crystal & symmetry & case & functional & remark & result \\
\hline
4H-SiC & P6_3mc, no. 186 & complex of the C vacancy and substitutional O on the C site, on the hexagonal site of C and the quasi-cubic site of C, net spin 1 μB at charge +3 and 0 μB at charge +2 & r²SCAN & one charge is never the lowest (negative U); the pair isn't bound at some charges; one charge would lose its carrier to a band; such values missed their lab check & emission width at 0 K (electron capture at charge +3) 0.42 eV \\
diamond cubic Si & - & complex of interstitial O and a substitutional Au dopant, net spin 1 μB at charge 0 and 0 μB at charge -1 & r²SCAN & such values missed their lab check & emission width at 0 K (electron capture at charge 0) 0.10 eV; emission width at 0 K (hole capture at charge -1) 0.10 eV \\
baddeleyite (ZrO2) & - & substitutional Ir on the Zr site, net spin 2 μB at charge +1 and 1 μB at charge 0 & r²SCAN & the spin is unsure; such values missed their lab check & emission width at 0 K (electron capture at charge +1) 0.48 eV \\
HfO2 & Pca21 & Mg on Hf's site, net spin 1 μB at charge -1 and 0 μB at charge -2 & DD-r2SCAN & one charge is never the lowest (negative U); such values missed their lab check & emission width at 0 K (electron capture at charge -1) 0.57 eV \\
zinc-blende GaP & - & native P interstitial, net spin 0 μB at charge +1 and 1 μB at charge 0, in a metastable form at charge 0 & HISS & such values missed their lab check & emission width at 0 K (hole capture at charge 0) 0.23 eV \\
α-Al2O3 & R-3c & Y on Al's site next to a vacancy of O, net spin 0 μB at charge +2 and 1 μB at charge +1, in a metastable form at charge +1 & r²SCAN & such values missed their lab check & emission width at 0 K (electron capture at charge +2) 0.74 eV; emission width at 0 K (hole capture at charge +1) 0.74 eV \\
wurtzite AlN & - & substitutional Pd on the Al site, net spin 1 μB at charge +2 and 2 μB at charge +1 & HSE & such values missed their lab check & emission width at 0 K (electron capture at charge +2) 0.51 eV \\
cubic diamond (C) & - & complex of interstitial H and a substitutional N dopant, net spin 1 μB at charge +1 and 0 μB at charge 0 & DD-r2SCAN & such values missed their lab check & emission width at 0 K (electron capture at charge +1) 0.67 eV \\